Compound  Symmetry  Functional  Result
Cs2Ge2Se5  No. 15  r²SCAN+rVV10  valence-band separation Ev1 − Ev2 0.00 eV
MnMg2LiO4  No. 119  r²SCAN+U  nearest-neighbour bond length d(Mn–O) 1.94 Å; nearest-neighbour bond length d(Mg–O) 2.01 Å; nearest-neighbour bond length d(Li–O) 2.07 Å